DFT results

tetragonal (P42/nmc) Hf0.5Zr0.5O2 with Y on 6.25% of the cation sites and compensating vacancies on 1.56% of the O sites, clamped to the polar phase's (001) plane at +3% biaxial strain, in its own lowest orientation, one quasi-random Hf15Zr15Y2O63 cell by r²SCAN+rVV10 (remark: the tetragonal cell is distorted, and is tetragonal only on average) → mean Bader charge of Y 2.27 e, mean Bader charge of Hf 2.72 e, mean Bader charge of Zr 2.68 e, mean Bader charge of O -1.36 e